According to r2SCAN+rVV10, C₄LiNaSi₂ (P3m1) has a theoretical density of 1.70 g/cm3, a ΔE vs. competing phases of 509 meV/atom and a cohesive energy of the solid of 5.08 eV per atom.

According to G0W0 from r2SCAN, AsCa₃O₁₈Sb₅ (P321) has a smallest direct quasiparticle gap from G0W0 on top of r2SCAN of 4.23 eV and a direct QP gap minus fundamental QP gap (G_0W_0 from r2SCAN) of 0.07 eV.